* Hf2PTe (P63/mmc): r2SCAN main component Vzz of the EFG tensor at Hf 1.79 ×10²¹ V/m², η of the EFG at Hf 0.00, absolute value of the nuclear quadrupole coupling constant of hafnium 146 MHz, highest ν_NQR(Hf) 31.3 MHz, main component Vzz of the EFG tensor at P 0.33 ×10²¹ V/m², η of the EFG at P 0.00
* Tl3Br5Cl (C2/m): r²SCAN+rVV10 main component Vzz of the EFG tensor at Cl -12.9 ×10²¹ V/m², η of the EFG at Cl 0.22, absolute value of the nuclear quadrupole coupling constant of chlorine 25.5 MHz, highest ν_NQR(Cl) 12.9 MHz